Computed values

* YLuTa2S8 in P2/m, no. 10, (1+1) SL: HSE06+D3 D_calc 5.266 g/cc, average nearest-neighbor distance 2.476 angstrom, a 6.471 angstrom, lattice parameter b 3.623 angstrom, c-axis lattice parameter 11.87 angstrom, β (conventional cell) 90.78 deg
* Cu4Ge2Se3S3 in Pmm2, no. 25, (1+1) SL: r2SCAN meta-GGA D_calc 5.096 g/cc, average nearest-neighbor distance 2.299 angstrom, a 3.869 angstrom, lattice parameter b 11.40 angstrom, c-axis lattice parameter 5.413 angstrom, mean interatomic distance between selenium and its 4 nearest neighbouring atoms 2.414 angstrom
* BaInSnH in P3m1, no. 156: HSE06 hybrid DFT D_calc 5.784 g/cc, average nearest-neighbor distance 2.373 angstrom, a 4.767 angstrom, c-axis lattice parameter 5.426 angstrom, mean interatomic distance between barium and its 3 nearest neighbouring atoms 2.785 angstrom
* LaPdGaN in P4/nmm, no. 129: r2SCAN meta-GGA D_calc 7.768 g/cc, average nearest-neighbor distance 2.189 angstrom, a 3.930 angstrom, c-axis lattice parameter 9.110 angstrom, mean interatomic distance between palladium and its 8 nearest neighbouring atoms 2.634 angstrom